DFT results

Q: What does DD-RSH-CAM give for Ag2CO3 in P21/m?
A: The calculated largest energy gap near the Fermi level is 3.201 eV and the calculated occupied-unoccupied gap is 3.201 eV.
When it is measured, the band gap is 2.5 eV (monoclinic).

Task: estimate the OFR2 result for Mn_{Zr} in rock-salt ZrC (1/16 substitution).
Answer: density of states N(E) averaged over approximately EF ± 0.4 eV 0.156 states/eV per atom, degree of spin polarisation around EF 0.77 %, total spin magnetic moment of the cell 2.853 μB and highest spin moment of any atom 2.732 μB